First-principles data

Within r²SCAN, In₅Au₃Yb₂ (space group #36) is found to have an Yb-5d N(EF) per eV per Yb atom of 0.45, an Yb-4f N(EF) per eV per Yb atom of 1.31, an Au-5d N(EF) per eV per Au atom of 0.069, an In-5s N(EF) per eV per In atom of 0.059 and an In-5p N(EF) per eV per In atom of 0.37.
Within r²SCAN+SOC, Ca₃SbP (space group #62) is found to have a spin splitting of the valence band of 0.00 meV, a linear-in-k valence-band spin-splitting parameter of 0.00 eV Å, a SOC-induced conduction-band spin splitting of 0.00 meV and a linear spin-splitting coefficient of the conduction band of 0.00 eV Å.